Calculated properties

Task: estimate the PET-MAD-S 1.6 (machine-learned potential) result for WZ InAs (+3% uniaxial strain along [0001], other dimensions held).
Answer: strain energy per atom 8.583 meV/atom and uniaxial stress σ (positive in tension) 3.161 GPa

Q: What does MACE-MPA-0 (machine-learned potential) give for tetragonal Pb3CdSe4 in P4/mmm, No. 123 (+1% biaxial strain in the (100) plane)?
A: The strain energy per atom is 1.390 meV/atom and the direction-averaged in-plane stress σip (positive for tension) is 0.772 GPa.